First-principles data

At the vdW-DF3-opt1 level, monoclinic CaMg3Se4 (Cm) shows a mean atomic volume of 28.0 Å3/atom. According to DFT (r2SCAN), orthorhombic Ag2GeS2Te (Cmc21) (remark: without LO-TO splitting) has a maximum zone-center phonon frequency (no LO-TO splitting) of 393 1/cm.